Simulation summary

We ran HSE06+D3(BJ) on Al2S3 [Cmc21] and found that its calculated band-gap energy is 3.5 eV. In the lab, Al2S3 (α, P61) shows a band gap of 4.1 eV (300 K).

We ran r2SCAN on Mn2Fe4Pt3Ni3 [P4mm] and found that its elastic constant C13 is 156.6 GPa, its elastic constant C33 is 259.3 GPa, its elastic constant C44 is 96.43 GPa, its maximum local spin moment is 3.926 μB and its ν_VRH is 0.316.

When a neutral aluminum vacancy (site 2 of 2) in In₂AlN₃ [P3m1, no. 156] (36-atom supercell, referenced to the pure elements) is calculated with LDA (remark: doubtful: it includes the strain energy of another functional's geometry), the defect formation energy is 8.5 eV.

When SrLa5Ag6 [Cmmm] is calculated with MACE-MPA-0 (machine-learned potential), the heat of formation is -0.3 eV/atom.

When a tungsten-on-chromium substitution (12-fold site) in Cr₂₃C₆ [Fm3̄m, no. 225] (1 of 23 replaced) is calculated with HSE06, the energy of substitution is -0.1 eV.

We ran LDA on KV₂Cl₆ [P3̄1m, no. 162] and found that its net magnetic moment μ is 0.6 μB/atom.

When a neutral indium-on-chromium antisite defect in AuInCr₄S₈ [F4̄3m, no. 216] (28-site supercell) is calculated with r2SCAN, the net magnetic moment of the simulation cell (spin only) is 21 μB and the maximum local spin moment is 2.906 μB.

When La₂Co₃NiSi₄ [C222, no. 21] is calculated with HISS, the D(E) averaged from about 0.4 eV below to about 0.4 eV above EF is 0.287 states/eV per atom, the spin polarization near the Fermi level is -1.66 % and the maximum local spin moment is 1.887 μB.

We ran LDA on a neutral Pt vacancy in Rb2PtH6 [Fm-3m] (36-atom cell) and found that its calculated largest spacing between adjacent energy levels near the Fermi level is 2.081 eV and its calculated gap between the highest occupied and lowest unoccupied levels is 2.081 eV.

We ran MVS on a slab model of the (100) surface of TiIrAl₂ (~8 Å thick) and found that its calculated band-gap energy is 0.0 eV.

We ran LDA on a (311) film of PtAl2 (about 7 Å thick, with Ni for the outermost Al) and found that its D(E) averaged from about 0.2 eV below to about 0.2 eV above EF is 0.437 states/eV per atom.

When Y₂Nb₂C₃(110) surface [C2/m, no. 12] (d_slab = 9.7 Å) is calculated with WC (remark: doubtful: it includes the strain energy of another functional's geometry), the surface energy γ is 2.2 J/m².